Simulation summary

VHg5Ag2 (I4/mmm, #139) by GAM -> density of electronic states g(E) within roughly 0.2 eV on either side of the Fermi level 0.436 states/eV per atom, spin polarization around the Fermi energy 16.68 %, largest local spin magnetic moment μ_spin 2.755 Bohr magnetons
LaIrGaSi (Cmcm) by hybrid DFT (HSE06) -> density of electronic states g(E) within roughly 0.2 eV on either side of the Fermi level 0.502 states/eV per atom, isotropic shear modulus μ (Hill approximation) 26.67 GPa, Young's modulus E in the Hill approximation 74.10 GPa, Poisson's ratio νH in the Hill approximation 0.389, longitudinal wave speed cL in a polycrystal 4.091 km s⁻¹, S-wave velocity of the polycrystalline material 1.742 km s⁻¹
Hf3Sn (Pm-3n, #223) by rSCAN -> density of electronic states g(E) within roughly 0.2 eV on either side of the Fermi level 1.169 states/eV per atom
beta1-Cu3Al (Fm-3m, #225), (110) biaxial strain, ε∥ = +1.5%, ε⊥ = 0 by DFT-PBEsol -> density of electronic states g(E) within roughly 0.2 eV on either side of the Fermi level 0.270 states/eV per atom, average electron speed at the Fermi level 11.72 10⁵ m/s, E(ε) − E(0) 5.401 meV atom⁻¹, half-trace of the in-plane stress tensor (compression negative) 4.993 GPa